Calculated properties

| formula | case | functional | N effective coordination number | average bond length lav of N [Å] |
|---|---|---|---|---|
| w-Al0.83Sc0.17N:La with La at 2.08% of cation sites | zero stress, one Al39Sc8LaN48 special quasirandom structure (SQS) | r2SCAN+rVV10 | 3.8 | 1.921 |